Computed values

| crystal | space group | case | method | remark | result |
|---|---|---|---|---|---|
| cubic Y2O3 | Ia-3 | F on O's site next to Ge on Y's site, in its lowest form at each charge | DD-r²SCAN | not checked against measurements | relaxation volume (charge 0) 4.9 Å³; slope of the formation energy with tensile biaxial strain in the (001) plane (charge 0, minimum over orientations) -59 meV/%; slope of the formation energy with tensile biaxial strain in the (001) plane (charge 0, maximum over orientations) -27 meV/%; slope of the formation energy with tensile strain under uniaxial stress along [110] (charge 0, minimum over orientations) -43 meV/%; slope of the formation energy with tensile strain under uniaxial stress along [110] (charge 0, maximum over orientations) 2 meV/% |
| P on Ge's site with added H near the interface of pseudomorphic Si0.5Ge0.5 on Si(001) | - | 3.5 Å into the Si0.5Ge0.5 from interface 1 | r2SCAN | one site in one model; the passivant doesn't stay bonded at the defect; not checked against measurements | binding energy (positive if bound) relative to interstitial H 8.1 Å into the Si0.5Ge0.5 (Fermi level at the VBM of Si0.5Ge0.5) 0.38 eV; binding energy (positive if bound) relative to interstitial H 8.1 Å into the Si0.5Ge0.5 (Fermi level at mid-gap of Si0.5Ge0.5) 0.49 eV; binding energy (positive if bound) relative to interstitial H 8.1 Å into the Si0.5Ge0.5 (Fermi level at the CBM of Si0.5Ge0.5) 0.49 eV |
| interstitial O near the interface of amorphous Al2O3 on amorphous In3GaZn2O8 | - | 2.3 Å into the amorphous Al2O3 from interface 1, bonded to 2 O at charge +2, bonded to 1 Al + 1 In + 1 Zn at charge -2 | TASK | one site in one model; one charge is only metastable; the glass itself may hold the carrier; not converged with the cell's size; its depth differs with its charge; the same calculation in HSE06 missed its lab check | transition level above valence band of amorphous In3GaZn2O8 (+2/+1) -0.22 eV |
| wurtzite aluminium nitride | P63mc | Au_{Al} center, overall spin moment 2 μB when the defect charge is +2, 3 μB when it is +1 | HSE06 | - | transition level above valence band (+2/+1) 0.04 eV; transition level below conduction band (+2/+1) 5.56 eV |
| α-Al2O3 (0001) (hydroxylated, bridging OH: 15.3 nm⁻²) | - | surface O atom (bonded to H and 2 Al, and to Ga of the adsorbate; donating 2 H bonds to O; 0.1 Å above the adsorbate-free surface's top heavy atom) beside the adsorbed product of the step O-H* + GaEt3 → O-GaEt2* + C2H6, adsorbed at an areal density of 0.73/nm² | r²SCAN on r²SCAN+rVV10 geometries | the product may have lower forms | Bader charge of O (ground state) -1.48 e; Bader charge of O (with the core hole, counting its charge) -0.93 e |
| gaseous RhCp(CO)(NMe3) | - | name: carbonyl(cyclopentadienyl)(trimethylamine)rhodium | binary-encounter-Bethe (BEB) theory on G0W0 levels//ωB97X-D3(BJ) | not checked against measurements | total electron-impact ionization cross section at 50 eV 33.7 Å²; total electron-impact ionization cross section at 70 eV 35.5 Å²; total electron-impact ionization cross section at 100 eV 34.6 Å²; total electron-impact ionization cross section at 200 eV 27.6 Å²; total electron-impact ionization cross section at 500 eV 16.3 Å²; total electron-impact ionization cross section at 1000 eV 9.90 Å² |
| the aqueous cleavage of the Si-O bond of SiF3-OTi(OH)3 (a cluster model of a silicate of Ti) by HF | - | 3 further explicit waters, etchant at 1 mol/L, associative path | ωB97M-V/SMD//B3LYP-D4 | this method missed its lab check; includes the metal's uptake of water; the metal may hold too few waters; forms with a further bridge, which can be much lower, were left out | electronic energy of the third intermediate relative to the separated reactants (adduct) -110.6 kJ/mol; electronic energy of the fourth transition state relative to the separated reactants (H transfer) -94.9 kJ/mol; electronic energy of the fourth intermediate relative to the separated reactants (adduct) -97.2 kJ/mol; electronic energy of the fifth transition state relative to the separated reactants (Si-O breaks) -79.8 kJ/mol; electronic energy of the product complex relative to the separated reactants -94.9 kJ/mol |
| aqueous oxidation of the Si-H bond of Si(OSiH3)(SiH3)2-H (a cluster model of silicon's native oxide) by H2O2 with F⁻ | - | 3 additional explicit water molecules, 1 M preassociated etchant, stepwise oxidation | ωB97M-V/SMD//B3LYP-D4 | this method missed its lab check | electronic energy of the reactant complex relative to the separated reactants -25.1 kJ/mol; electronic energy of the first transition state relative to the separated reactants (Si-O forms and 2 H transfers) 6.9 kJ/mol; electronic energy of the intermediate relative to the separated reactants (adduct) -7.6 kJ/mol; electronic energy of the second transition state relative to the separated reactants (H-O forms, Si-H breaks, O-O breaks and H transfer) 49.8 kJ/mol; electronic energy of the product complex relative to the separated reactants -481.3 kJ/mol |
| copper | Fm-3m | Pt impurity on the (111) surface, stepped (557) surface, no reconstruction, close-packed A steps separated by 12.4 Å terraces, one topmost-layer Cu replaced by Pt every 7.6 Å along the bottom of the step | PBEsol | converged only to about 0.04 eV | change in the work function from the clean surface's 0.09 eV |
| Ti2AlN | P63/mmc | vacancy-mediated migration of Mn, substitutional on the Al site, paired with V_Al | RPBE on r²SCAN geometries | - | magnetic moment of Mn (in the lowest state) 3.30 μB |
| the reaction AlH(CH3)2* → AlH(CH3)* + CH3* on Al/Ni-terminated NiAl(110) precovered with 3.7 (Cp) per nm² | - | 1.64 nm² cell | harmonic transition-state theory on optB88-vdW//rev-vdW-DF2 | the same calculation in rev-vdW-DF2 missed its lab check on clean surfaces' barriers; the layer rearranges into a higher form than its reference, and a lower one may exist; the barrier may be far too high, as the path may not begin at the reactant's lowest pose | log10 of the forward rate constant in s⁻¹ (200 °C) 4.8; log10 of the forward rate constant in s⁻¹ (300 °C) 6.1; log10 of the forward rate constant in s⁻¹ (400 °C) 7.0 |
| rutile germanium(IV) oxide | - | N_{O}-N_{O}, charge +1, spin 1/2, about C1 symmetry, nucleus: Ge with 5 O at 1.87 to 1.89 Å and 1 N at 2.08 Å, 3.11 Å from the atom with the most spin | r²SCAN on HSE06 geometries | this charge is never the stable one | net spin on the atom (in its Voronoi cell) 0.024 electrons |
| tetragonal (P42/nmc) ZrO2:Sr with Sr at a cation-site fraction of 6.25% and compensating V_O at an O-site fraction of 3.12% | - | coherent with the (111) plane of the polar phase at +2% biaxial strain, in its own most stable orientation, one SQS supercell (Zr30Sr2O62) | PBEsol | not checked against measurements; the tetragonal cell has distorted in this method | shortest edge of the pseudocubic cell 5.130 Å; longest edge of the pseudocubic cell 5.240 Å |
| amorphous In-Ga-Zn-O (In:Ga:Zn = 1:1:2) | - | O atom (bonded to 1 In, 1 Ga and 2 Zn; 2.88 Å from the defect) at an O vacancy holding two H (charge +2; as one H on metal and a hydroxyl; the missing O was bonded to 1 In, 1 Ga and 2 Zn; nearest metals Zn at 2.0 Å, Zn at 2.0 Å, In at 2.2 Å, Ga at 2.4 Å and Zn at 3.4 Å) | r2SCAN | such values missed their lab check; a learned potential made the glass | quadrupole coupling C_Q of ¹⁷O -2.69 MHz; field-gradient asymmetry η 0.55 |
| (2×1) Si0.5Ge0.5(100) with one chlorine atom chemisorbed on each atom of the surface dimers | - | etch step (*Si)SiCl3 + *Ge-Cl → *Si-*Ge + SiCl4(g), where the two that stay were already bonded before the step (SiCl4 leaving, with a neighbour's Cl; once the site has reacted with 2 Cl2), cleaving the 2.46 Å bond of the Si initially bound to Cl (2.05, 2.05, 2.06 Å) and a second Si (2.46 Å), 1.22 nm² slab cell | transition-state theory on r²SCAN+rVV10 | this method missed its lab check on barriers; includes the strain of a crowded layer; one random arrangement of the alloy | log10 of the rate constant of crossing the barrier in s⁻¹ (25 °C) 2.8; log10 of the rate constant of crossing the barrier in s⁻¹ (250 °C) 7.5; log10 of the rate constant of crossing the barrier in s⁻¹ (600 °C) 10.1 |
| neutral aqueous hydrolysis of Ga(OH)2(H2O)–PH2 (a cluster mimicking GaP) at the Ga–P bond | - | neat H₂O, hydrolytic route, 2 added explicit H₂O | DLPNO-CCSD(T)/CBS//B3LYP-D4 plus ωB97M-V/SMD solvation | this method missed its lab check; includes the metal's uptake of water; the metal may hold too few waters | Gibbs energy of the intermediate relative to the separated reactants (with the bond whole and no new group other than water on the metal, 25 °C) 20.8 kJ/mol |